Relaxed structures from a DFT study of atomic N adsorbed on bare tetragonal SrTiO3(001), SrO-ended

They can include metastable forms and reference structures, such as a clean host or a free molecule. Learned potentials proposed many of the starting structures, and made any amorphous part.

A slab (NO56Sr24Ti16, net moment 1 μB), relaxed in r2SCAN+rVV10 with the first 40 atoms held:
97
Lattice="11.0046 0 0 0 11.0046 0 0 0 25" pbc="T T F"
O 5.495 0.001 5
O 10.998 0.001 5
O 2.754 2.752 5
O 8.257 2.752 5
O 5.495 5.503 5
O 10.998 5.503 5
O 2.754 8.255 5
O 8.257 8.255 5
Sr 2.751 0.003 5.193
Sr 8.253 0.003 5.193
Sr 5.499 2.754 5.193
Sr 11.001 2.754 5.193
Sr 2.751 5.505 5.193
Sr 8.253 5.505 5.193
Sr 5.499 8.256 5.193
Sr 11.001 8.256 5.193
Ti 5.501 0.002 6.918
Ti 11.003 0.002 6.918
Ti 2.749 2.753 6.918
Ti 8.252 2.753 6.918
Ti 5.501 5.505 6.918
Ti 11.003 5.505 6.918
Ti 2.749 8.256 6.918
Ti 8.252 8.256 6.918
O 4.061 1.313 6.957
O 9.564 1.313 6.957
O 1.31 1.441 6.95
O 6.812 1.441 6.95
O 4.188 4.064 6.958
O 9.69 4.064 6.958
O 1.437 4.192 6.951
O 6.939 4.192 6.951
O 4.061 6.816 6.957
O 9.564 6.816 6.957
O 1.31 6.943 6.95
O 6.812 6.943 6.95
O 4.188 9.567 6.958
O 9.69 9.567 6.958
O 1.437 9.694 6.951
O 6.939 9.694 6.951
O 0.003 0.008 8.914
Sr 2.715 -0.001 8.923
O 5.491 0.024 8.94
Sr 8.299 0.011 8.926
O 2.782 2.715 8.925
O 8.223 2.72 8.923
Sr 10.997 2.749 8.922
Sr 5.501 2.788 8.929
Sr 2.75 5.511 8.922
O 5.507 5.504 8.914
Sr 8.255 5.5 8.921
O 11 5.512 8.896
Sr 5.5 8.222 8.923
Sr 0.009 8.258 8.919
O 2.757 8.263 8.911
O 8.225 8.274 8.919
Ti 5.513 0.001 10.838
O 1.299 4.063 10.813
O 9.56 4.194 10.85
O 9.696 6.944 10.84
Ti 0.014 0.005 10.937
O 1.451 1.304 10.893
O 9.699 1.443 10.886
Ti 2.748 2.763 10.935
Ti 8.253 2.754 10.948
O 6.812 4.063 10.882
O 4.065 4.191 10.873
Ti 0.008 5.506 10.885
Ti 5.505 5.505 10.919
O 1.44 6.81 10.862
O 6.942 6.814 10.882
O 4.192 6.941 10.871
Ti 2.761 8.272 10.93
Ti 8.268 8.253 10.921
O 1.298 9.553 10.869
O 6.795 9.569 10.948
O 4.058 9.704 10.903
O 9.558 9.701 10.874
O 6.934 1.292 10.979
O 4.211 1.427 11.027
Sr 0.005 2.791 12.645
Sr 2.731 5.516 12.641
Sr 8.286 5.508 12.641
Sr 0.013 8.235 12.639
Sr 2.765 0.037 12.713
Sr 5.474 2.83 12.729
Sr 5.527 8.196 12.679
Sr 8.314 10.975 12.693
O 8.295 2.803 12.84
O 2.646 2.874 12.818
O 5.495 5.509 12.838
O 11.001 5.497 12.808
O 2.735 8.228 12.83
O 8.314 8.204 12.824
O 11.003 10.99 12.839
N 5.63 10.837 13.068
O 4.928 0.641 13.895

A slab (NO56Sr24Ti16, net moment 1 μB), relaxed in r2SCAN+rVV10 with the first 40 atoms held:
97
Lattice="11.0046 0 0 0 11.0046 0 0 0 25" pbc="T T F"
O 5.495 0.001 5
O 10.998 0.001 5
O 2.754 2.752 5
O 8.257 2.752 5
O 5.495 5.503 5
O 10.998 5.503 5
O 2.754 8.255 5
O 8.257 8.255 5
Sr 2.751 0.003 5.193
Sr 8.253 0.003 5.193
Sr 5.499 2.754 5.193
Sr 11.001 2.754 5.193
Sr 2.751 5.505 5.193
Sr 8.253 5.505 5.193
Sr 5.499 8.256 5.193
Sr 11.001 8.256 5.193
Ti 5.501 0.002 6.918
Ti 11.003 0.002 6.918
Ti 2.749 2.753 6.918
Ti 8.252 2.753 6.918
Ti 5.501 5.505 6.918
Ti 11.003 5.505 6.918
Ti 2.749 8.256 6.918
Ti 8.252 8.256 6.918
O 4.061 1.313 6.957
O 9.564 1.313 6.957
O 1.31 1.441 6.95
O 6.812 1.441 6.95
O 4.188 4.064 6.958
O 9.69 4.064 6.958
O 1.437 4.192 6.951
O 6.939 4.192 6.951
O 4.061 6.816 6.957
O 9.564 6.816 6.957
O 1.31 6.943 6.95
O 6.812 6.943 6.95
O 4.188 9.567 6.958
O 9.69 9.567 6.958
O 1.437 9.694 6.951
O 6.939 9.694 6.951
O 0.01 0.008 8.896
O 5.508 0.001 8.914
Sr 8.248 0.009 8.921
Sr 5.506 2.712 8.924
O 2.764 2.774 8.919
O 8.222 2.771 8.92
Sr 10.997 2.751 8.921
O 0.002 5.503 8.914
Sr 2.712 5.505 8.923
O 5.524 5.522 8.938
Sr 8.284 5.505 8.928
O 2.761 8.235 8.916
O 8.214 8.218 8.924
Sr 0.003 8.254 8.923
Sr 5.496 8.288 8.925
Sr 2.75 10.997 8.919
O 1.434 1.312 10.844
Ti 5.496 5.494 10.84
O 9.569 9.699 10.81
O 6.937 1.311 10.885
O 4.189 1.44 10.875
O 9.689 1.439 10.853
Ti 2.742 2.739 10.92
Ti 8.248 2.756 10.942
O 1.312 4.067 10.881
O 4.07 4.203 10.943
O 9.567 4.187 10.876
Ti 10.999 5.501 10.923
O 1.432 6.815 10.88
O 4.196 6.936 10.934
O 9.685 6.936 10.877
Ti 2.759 8.247 10.937
Ti 8.258 8.258 10.934
O 1.312 9.569 10.859
O 6.81 9.562 10.887
O 4.056 9.698 10.869
Ti 5.502 10.996 10.93
Ti 11.001 10.999 10.886
O 6.798 4.072 10.957
O 6.921 6.802 11.026
Sr 8.287 -0.001 12.642
Sr 11.001 2.724 12.639
Sr 0.003 8.279 12.643
Sr 2.727 10.996 12.639
Sr 5.469 2.694 12.686
Sr 2.688 5.473 12.682
Sr 8.309 5.532 12.726
Sr 5.538 8.271 12.715
O 5.487 0.001 12.838
O 10.997 -0.001 12.807
O 2.698 2.694 12.823
O 8.294 2.717 12.838
O 11.002 5.501 12.838
O 2.717 8.283 12.834
O 8.369 8.366 12.817
N 5.341 5.357 13.062
O 6.118 6.097 13.889
